Computed values

amorphous In-Ga-Zn-O (In:Ga:Zn = 1:3:2), Zn atom (with a share of the trapped electrons; neighbours O at 1.94 and 1.98 Å; nearest metal Ga at 2.43 Å; 1.22 Å from the defect) at an O vacancy holding one H (charge -1; as H on metal; the missing O was bonded to 2 Ga and 1 Zn; nearest metals Zn at 1.2 Å, Ga at 1.8 Å, Ga at 2.2 Å, Zn at 3.1 Å and Zn at 3.6 Å)
functional: r2SCAN meta-GGA
remark: not checked against measurements; a learned potential made the glass; metals trap two of the electrons, and in HSE06 such forms are almost never as stable as charge +1; includes a lasting rearrangement of the glass; without the cell's charged background, about 0.2 eV higher per unit of positive charge; with the core hole its sign may differ
initial-state Zn 1s core-level binding energy shift relative to the Zn average in the defect-free film: 0.94 eV
initial-state Zn 1s core-level binding energy shift relative to the same atom in the defect-free structure: 1.02 eV

amorphous InGaZnO4 of low density (5.24 g/cm³), Zn atom (bonded to 4 O; 3.67 Å from the defect) at interstitial H (charge -1; as a hydroxyl; nearest metals Zn at 2.4 Å, Zn at 2.5 Å, Zn at 2.6 Å, In at 3.1 Å and Ga at 3.3 Å)
functional: r2SCAN meta-GGA
remark: not checked against measurements; a learned potential made the glass; metals trap two of the electrons, and in HSE06 such forms are almost never as stable as charge +1; includes a lasting rearrangement of the glass; without the cell's charged background, about 0.2 eV higher per unit of positive charge; with the core hole its sign may differ
initial-state Zn 1s core-level binding energy shift relative to the Zn average in the defect-free film: 0.34 eV
initial-state Zn 1s core-level binding energy shift relative to the same atom in the defect-free structure: 0.62 eV

In-Zn-O in the amorphous phase (In:Zn at. ratio 1:5), Zn atom (bonded to 4 O; 3.36 Å from the defect) at interstitial H (charge -1; as H on metal; nearest metals Zn at 1.6 Å, In at 2.1 Å, Zn at 2.6 Å, Zn at 3.2 Å and Zn at 3.2 Å)
functional: r2SCAN meta-GGA
remark: not checked against measurements; a learned potential made the glass; usually not the lowest form at this charge; without the cell's charged background, about 0.2 eV higher per unit of positive charge; with the core hole its sign may differ
initial-state Zn 1s core-level binding energy shift relative to the Zn average in the defect-free film: 0.01 eV
initial-state Zn 1s core-level binding energy shift relative to the same atom in the defect-free structure: -0.06 eV

amorphous In-Ga-Zn-O (In:Ga:Zn = 1:1:4), Zn atom (bonded to 4 O; 3.40 Å from the defect) at an O vacancy holding one H (charge +1; as H on metal; the missing O was bonded to 1 In, 1 Ga and 2 Zn; nearest metals Ga at 1.9 Å, Zn at 2.0 Å, In at 2.5 Å, Zn at 2.6 Å and Zn at 3.3 Å)
functional: r2SCAN meta-GGA
remark: not checked against measurements; a learned potential made the glass; without the cell's charged background, about 0.2 eV higher per unit of positive charge; with the core hole its sign may differ
initial-state Zn 1s core-level binding energy shift relative to the Zn average in the defect-free film: 0.06 eV
initial-state Zn 1s core-level binding energy shift relative to the same atom in the defect-free structure: 0.05 eV

amorphous In-Ga-Zn-O (In:Ga:Zn = 1:3:6), Zn atom (bonded to 3 O; to 4 O without the defect; 1.78 Å from the defect) at an O vacancy (charge 0; the missing O was bonded to 1 In, 2 Ga and 1 Zn; nearest metals Ga at 1.6 Å, Ga at 1.7 Å, Zn at 1.8 Å, In at 2.8 Å and Ga at 3.2 Å)
functional: r2SCAN meta-GGA
remark: not checked against measurements; a learned potential made the glass; with the core hole its sign may differ
initial-state Zn 1s core-level binding energy shift relative to the Zn average in the defect-free film: 0.81 eV
initial-state Zn 1s core-level binding energy shift relative to the same atom in the defect-free structure: 0.69 eV

Ga-Zn-O in the amorphous phase (Ga:Zn at. ratio 1:1), Zn atom (bonded to 4 O; 1.83 Å from the defect) at an O vacancy (charge 0; the missing O was bonded to 1 Ga and 3 Zn; nearest metals Ga at 1.6 Å, Zn at 1.8 Å, Zn at 2.5 Å, Zn at 2.7 Å and Ga at 3.6 Å)
functional: r2SCAN meta-GGA
remark: not checked against measurements; a learned potential made the glass; with the core hole its sign may differ
initial-state Zn 1s core-level binding energy shift relative to the Zn average in the defect-free film: 0.00 eV
initial-state Zn 1s core-level binding energy shift relative to the same atom in the defect-free structure: 0.17 eV

amorphous In-Ga-Zn-O (In:Ga:Zn = 4:2:3), Zn atom (neighbours O at 1.85, 1.87 and 1.91 Å; nearest metal In at 3.01 Å; 2.28 Å from the defect) at an O vacancy (charge +2; the missing O was bonded to 1 In, 1 Ga and 2 Zn; nearest metals Zn at 2.3 Å, Zn at 2.3 Å, Ga at 2.9 Å, Ga at 3.2 Å and In at 3.7 Å)
functional: r2SCAN meta-GGA
remark: not checked against measurements; a learned potential made the glass; includes a lasting rearrangement of the glass; without the cell's charged background, about 0.2 eV higher per unit of positive charge; with the core hole its sign may differ
initial-state Zn 1s core-level binding energy shift relative to the Zn average in the defect-free film: 0.81 eV
initial-state Zn 1s core-level binding energy shift relative to the same atom in the defect-free structure: 0.73 eV

In-Zn-O in the amorphous phase (In:Zn at. ratio 1:3), Zn atom (bonded to 5 O; to 4 O without the defect; 2.68 Å from the defect) at interstitial H (charge -1; as a hydroxyl; nearest metals Zn at 2.0 Å, Zn at 2.2 Å, Zn at 2.6 Å, In at 2.6 Å and Zn at 2.7 Å)
functional: r2SCAN meta-GGA
remark: not checked against measurements; a learned potential made the glass; it may ionize in a larger cell; metals trap two of the electrons, and in HSE06 such forms are almost never as stable as charge +1; without the cell's charged background, about 0.2 eV higher per unit of positive charge; with the core hole its sign may differ
initial-state Zn 1s core-level binding energy shift relative to the Zn average in the defect-free film: -0.02 eV
initial-state Zn 1s core-level binding energy shift relative to the same atom in the defect-free structure: -0.18 eV